Li₂SrAl₂O₂N₂ (P4₂/m, no. 84) by HSE06 hybrid DFT → theoretical bandgap 4.8 eV
CsNb₅O₁₃ (P2₁/m, no. 11) by r2SCAN meta-GGA → theoretical bandgap 2.7 eV
GaSn3I5Cl4 (P-3) by DD-RSH-CAM with spin-orbit coupling → theoretical bandgap 3.0 eV
Hg₂CdSe₃ (Cc, no. 9) by HSE06 with spin-orbit coupling → theoretical bandgap 0.2 eV
SrGaSbO (Pnma, no. 62) by HSE06 hybrid DFT → theoretical bandgap 1.7 eV
Li2CuSnBS5 (C2221) by r²SCANh → theoretical bandgap 2.4 eV
BaSrNiWO₆ (F4̄3m, no. 216) by HSE06 hybrid DFT → theoretical bandgap 4.6 eV
Cs₂MgO₂ (Ibam, no. 72) by HSE06 hybrid DFT → theoretical bandgap 3.3 eV
Ag2Mo4S9 (P21) by HSE06+D3 → theoretical bandgap 1.5 eV
aluminum tantalate (P2/c, no. 13) by HSE06 hybrid DFT → theoretical bandgap 5.3 eV
LaBi₂O₄I (P4/mmm, no. 123) by HSE06 hybrid DFT → theoretical bandgap 2.0 eV
Ni₂Cu₅Sn₄Sb₄ (Cm, no. 8) by r2SCAN meta-GGA → theoretical bandgap 0.0 eV